formula, symmetry, method, elastic stiffness c44 [GPa], Poisson's ratio (Voigt–Reuss–Hill average), vL (polycrystal) [km s⁻¹], polycrystalline transverse sound velocity [km s⁻¹], Debye temperature from elastic constants [K]
hexagonal CaBaOS, "P6_3mc, hexagonal", SevenNet-l3i5 (machine-learned potential), 18.32, 0.340, 4.398, 2.166, 242.8